With DFT-r2SCAN, we obtain for a neutral Sc monovacancy in Ag3ScCl6 in R-3 a vacancy-induced change in total magnetic moment of 3 μB.

With DFT-r2SCAN, we obtain for half-Heusler titanium cobalt antimonide (slab: large) (remark: −0.90 eV on another face) an E_ads(H) from r2SCAN of -1.14 eV.

Calculations on the B2 ruthenium monosilicide (110) surface with PET-MAD, on structures that it relaxed and DFT didn't (remark: on (110), with the saddle 0.37 eV below the gas) yield an energy barrier for dissociating gaseous H2 on the surface from a machine learning force field (MLFF), with structures optimised by the same model of 0.00 eV.

Calculations on wurtzite ZnS in P63mc with DFT-r2SCAN yield a theoretical minimum direct energy gap of 2.77 eV. In the lab, it shows a band gap of 3.91 eV (2H, 2 K, gap at Gamma).

With r2SCAN+rVV10, we obtain for HgC2NH8Br3 in P2_1/m a bulk modulus of 14 GPa.

With DFT-HSE06, we obtain for Ni2Mo3O8 in P6_3mc a net magnetic moment μ of 0.00 Bohr magnetons per atom.

Calculations on the dipotassium ditungstate (010) surface in P2_1/c with DFT-r2SCAN yield an IP of 5.86 eV.

Calculations on the perovskite TmVO3 (121) surface with DFT-r2SCAN yield an E_ads(H) from r2SCAN of 0.01 eV, a CH3 adsorption energy (r2SCAN) of 0.18 eV and a difference in adsorption energy (H minus CH3) at the r2SCAN level of -0.16 eV.